Simulation summary

We ran rev-vdW-DF2 on the band of the Mo-O stretch of O bonded to Mo and Si (mixed with the Si-O stretch of O bonded to Mo and Si; one mode per cell) at the reacting site before the step O-MoCl4* + AlMe3 → O-MoMeCl3* + AlMe2Cl (earlier: MoCl5 binds at O-H and loses Cl as HCl) on hydroxylated α-cristobalite SiO2(101) (single silanols, 4.9 OH/nm²) (supercell cross-section 1.6 nm²) (remark: such values missed their lab check in r2SCAN+rVV10) and found that its harmonic vibrational frequency is 921 cm-1.